Computed values

Calculations on the (010) Ti3Ir2CuGaAl2 surface in Amm2 (thickness t = 12.4 Å) with DFT (PBEsol) yield a density of states within about 0.2 eV of the Fermi level of 0.737 states/eV per atom.

Calculations on CaLaIrCu in Amm2 with PET-OMat-S (machine-learned potential) yield a bulk modulus of 60 GPa.

With r2SCAN meta-GGA, we obtain for the (110) surface of VPt3Zn2 in P4/mmm (7.8 Å film) a work function of 4.8 eV.

Calculations on GdPd2Ga3 in P6/mmm with DFT (PBEsol) yield a lattice constant a of 5.295 Å, a lattice constant c of 4.232 Å, a density of 9.362 g/cm³, a mean distance to the nearest neighbour of 2.685 Å and a mean distance from Ga to its 8 nearest neighbours of 2.629 Å.

Calculations on the (10-10) Zr3IrNi2Zn3 surface in P-62m (thickness t = 18.3 Å) with HSE06 hybrid DFT yield a calculated band gap of 0.0 eV.

Calculations on Li2PbF6 in R3 with r2SCAN meta-GGA (remark: doubtful) yield a calculated widest gap near the Fermi level of 4.538 eV.

Calculations on a Ti-for-vanadium substitution (Ti(V)) (site 5 of 5) in V5O12 in P1 (x_Ti = 10%) with DFT (PBEsol) yield a net spin moment of the cell of 1 μB and a largest spin moment on one atom of 0.317 μB.

Calculations on the (110) KNa2P surface in Fm-3m (thickness t = 7.6 Å) with r2SCAN meta-GGA yield a surface energy of 0.5 J/m².

With PET-OMat-S (machine-learned potential), we obtain for the (001) AgZn4 surface in Immm (thickness t = 20.4 Å) a surface energy of 0.9 J/m².

Calculations on the (010) V4Cr3 surface in Cm (thickness t = 7.2 Å) with MS-PBEl yield a work function of 3.8 eV.

With HSE06 hybrid DFT, we obtain for the (100) Ba2Sr3Ca4 surface in C2/m (thickness t = 8.3 Å) a work function of 2.6 eV.

With PET-MAD-S 1.6 (machine-learned potential), we obtain for ordered CdS0.6Se0.4 in Immm a formation energy of -0.7 eV per atom.